Simulation summary

| Compound | System | Functional | Remark | Bond distance of the new Br–Al bond in the final state [Å] | Bond distance of the new B–O bond in the final state [Å] |
|---|---|---|---|---|---|
| clean surface of amorphous Al2O3 | ligand transfer O* + BBr3 → O-BBr2* + Br*, which hands Br to a top Al atom (originally bonded to 3 O), surface area of 1.11 nm² per cell | r²SCAN+rVV10 | one patch of a glass that a learned potential made | 2.28 | 1.35 |